First-principles data

Within r²SCAN, GaFe2B2 (Cmmm) is found to have a maximum on-site magnetic moment of 1.57 μB, a net magnetization of 0.77 T, an absolute spin polarisation at the Fermi level of 39 % and an energetic preference for ferromagnetism over the lowest-lying alternative ordering of 6 meV per magnetic atom.
GaFe4B4 (P-4m2) was studied in r²SCAN, where its maximum on-site magnetic moment equals 2.23 μB, its net magnetization equals 1.11 T, its absolute spin polarisation at the Fermi level equals 23 % and its energetic preference for ferromagnetism over the lowest-lying alternative ordering equals 27 meV per magnetic atom.
Within r2SCAN+U, Al3ScCo2O8 (P4332) is found to have a maximum on-site magnetic moment of 2.51 μB, a net magnetization of 0.00 T and an energetic preference for ferromagnetism over the lowest-lying alternative ordering of -8 meV per magnetic atom.
V3Cr2Sc3Co4O16 (P21) was studied in r²SCAN, where its maximum on-site magnetic moment equals 2.41 μB, its net magnetization equals 0.00 T and its energetic preference for ferromagnetism over the lowest-lying alternative ordering equals -81 meV per magnetic atom.
Ga10Co14Fe6Cs (P-4m2) was studied in r²SCAN (remark: the magnetic order is undecided), where its maximum on-site magnetic moment equals 2.98 μB, its net magnetization equals 0.94 T, its absolute spin polarisation at the Fermi level equals 11 % and its energetic preference for ferromagnetism over the lowest-lying alternative ordering equals -1 meV per magnetic atom.
VTiO3 (R3c) was studied in HSE06, where its maximum on-site magnetic moment equals 2.00 μB, its net magnetization equals 0.00 T and its energetic preference for ferromagnetism over the lowest-lying alternative ordering equals -64 meV per magnetic atom.
Within r²SCAN, VScO3 (R-3) (remark: the magnetic order is undecided) is found to have a maximum on-site magnetic moment of 1.52 μB, a net magnetization of 0.43 T and an energetic preference for ferromagnetism over the lowest-lying alternative ordering of -1 meV per magnetic atom.
Within r²SCAN, Cd4NiTi4 (I4/mmm) (remark: the magnetic order is undecided) is found to have a maximum on-site magnetic moment of 0.26 μB, a net magnetization of 0.00 T, an absolute spin polarisation at the Fermi level of 0.00 % and an energetic preference for ferromagnetism over the lowest-lying alternative ordering of -1 meV per magnetic atom.